DFT results

compound & space group & system & method & remark & result \\
\hline
Al8 Co1 Ru7 & Cmmm & neutral Co-on-Ru antisite defect (CoRu) (site 1 of 4), 32-atom cell & DFT (r2SCAN) & - & electronic density of states near the Fermi level (within about 0.4 eV) 0.692 states/eV per atom \\
Ba1 Mg6 Zn4 & P-6m2 & - & DFT (LDA) & - & electronic density of states near the Fermi level (within about 0.4 eV) 0.407 states/eV per atom \\
Ti1 W1 & I4/mmm & - & DFT (r2SCAN) & - & electronic density of states near the Fermi level (within about 0.4 eV) 1.282 states/eV per atom \\
C1 Ce1 Mo2 Si2 & P4/mmm & Al substituting for Si (AlSi), 1 in 8 & optB86b-vdW & - & electronic density of states near the Fermi level (within about 0.4 eV) 1.457 states/eV per atom \\
Al3 B10 Mg2 & P6/mmm & P substituting for B (PB) (site 2 of 3), 2.5% P & DFT (r2SCAN) & - & electronic density of states near the Fermi level (within about 0.4 eV) 0.093 states/eV per atom \\
Pd4 Sc2 Y1 Zn1 & R-3m & Lu substituting for Y (LuY), 1 in 4 & DFT-PBEsol & - & electronic density of states near the Fermi level (within about 0.4 eV) 0.615 states/eV per atom \\
Ca2 Ga1 Mn1 O5 & Cm & N substituting for O (NO) (next to 1 Ga), 1 in 20 & r²SCAN+rVV10 & - & electronic density of states near the Fermi level (within about 0.4 eV) 0.069 states/eV per atom; degree of spin polarisation around EF 100 %; cell spin magnetic moment 15 μB; largest on-site spin moment 3.470 μB \\
NbRh3 & Pm-3m & Pd substituting for Rh, 16.7% Pd & TM & - & electronic density of states near the Fermi level (within about 0.4 eV) 0.635 states/eV per atom \\
Ca2 Hf1 Ir3 & P6_3/mmc & W substituting for Hf (WHf), 25% W & r²SCAN-L & - & electronic density of states near the Fermi level (within about 0.4 eV) 0.616 states/eV per atom \\
Cu1 Pt9 Sn2 & P4/mmm & neutral interstitial O atom (O_i), 24-atom cell & DFT (r2SCAN) & - & electronic density of states near the Fermi level (within about 0.4 eV) 0.663 states/eV per atom \\
MnPdP & P-62m & neutral H interstitial, 27-atom cell & DFT (r2SCAN) & - & electronic density of states near the Fermi level (within about 0.4 eV) 0.551 states/eV per atom; degree of spin polarisation around EF -10.73 %; cell spin magnetic moment 25.93 μB; largest on-site spin moment 3.198 μB \\
FeAl3Si2 & Pbcn & Ge substituting for Al (10-fold site), 1 in 12 & vdW-DF-C09 & doubtful & electronic density of states near the Fermi level (within about 0.4 eV) 0.255 states/eV per atom \\
Ir3 Nb4 Rh1 & Pmmm & neutral interstitial B atom (B_i), 32-atom cell & r²SCAN+SOC & - & electronic density of states near the Fermi level (within about 0.4 eV) 0.719 states/eV per atom \\
Ag6 As1 Bi1 O8 & R3 & - & r²SCAN+D4 & - & electronic density of states near the Fermi level (within about 0.4 eV) 0.416 states/eV per atom \\
Co1 Mn1 Si2 & C2/m & - & hybrid DFT (HSE06) & - & electronic density of states near the Fermi level (within about 0.4 eV) 0.156 states/eV per atom; shear modulus (VRH average) 112.5 GPa; aggregate Young's modulus Y (VRH) 295.3 GPa; isotropic Poisson ratio (VRH) 0.312; longitudinal sound velocity vl (polycrystalline) 7.702 km s⁻¹; transverse wave speed cT in a polycrystalline solid 4.024 km s⁻¹ \\
Pd3 S2 Sn2 & I2_13 & neutral Sn-on-S antisite defect (SnS), 28-atom cell & r²SCAN+D3(BJ) & - & electronic density of states near the Fermi level (within about 0.4 eV) 0.338 states/eV per atom \\
C3 Ge1 Si3 Sn1 & P3m1 & - & DFT-PBEsol & - & electronic density of states near the Fermi level (within about 0.4 eV) 0.178 states/eV per atom \\
Sr6PtBi2 & P-62m & neutral Sr vacancy (11-fold site), 27-atom cell & r²SCAN+SOC & - & electronic density of states near the Fermi level (within about 0.4 eV) 0.578 states/eV per atom \\
Mn1 Ni14 V1 & P4/mmm & neutral vanadium-on-Ni antisite defect (site 5 of 5), 32-atom cell & DFT-PBEsol & - & electronic density of states near the Fermi level (within about 0.4 eV) 1.384 states/eV per atom; degree of spin polarisation around EF -8.87 %; cell spin magnetic moment 10.21 μB; largest on-site spin moment 2.819 μB \\
Al12 Rh1 Ru1 & Amm2 & neutral interstitial B atom (B_i), 28-atom cell & DFT-PBEsol & - & electronic density of states near the Fermi level (within about 0.4 eV) 0.324 states/eV per atom \\
Hf1 N4 Nb1 Zr2 & P4/mmm & Bi substituting for Zr (BiZr), 1 in 8 & optB88-vdW & - & electronic density of states near the Fermi level (within about 0.4 eV) 0.348 states/eV per atom \\
Cr1 Mo2 N4 W1 & P3m1 & Sn substituting for Cr (SnCr) (site 1 of 2), 16.7% Sn & DFT-PBEsol & doubtful & electronic density of states near the Fermi level (within about 0.4 eV) 0.453 states/eV per atom; degree of spin polarisation around EF 9.89 %; cell spin magnetic moment 4.109 μB; largest on-site spin moment 1.558 μB \\
MAX-phase V2GaC & - & Al substituting for vanadium (Al_V), 1 in 16 & DFT (r2SCAN) & - & electronic density of states near the Fermi level (within about 0.4 eV) 0.531 states/eV per atom \\
Rh5CuAl6 & Immm & - & vdW-DF3-opt1 & - & electronic density of states near the Fermi level (within about 0.4 eV) 0.355 states/eV per atom \\